Calculated properties

At the PBEsol level, SnTe$_{2}$ (tin telluride) (space group Pa$\bar{3}$, no. 205) (+3% equibiaxial strain in (111), other strain components zero) (remark: doubtful) shows a near-Fermi-level density of states (DOS, window half-width ≈ 0.4 eV) of 0.533 states/eV per atom.

According to GFN1-xTB (tight binding), NbMoSe$_{4}$ (niobium molybdenum selenide) (space group Pm, no. 6) has a wavenumber of the lowest-lying optical phonon at the Brillouin zone centre (negative if imaginary) of 92.19 1/cm.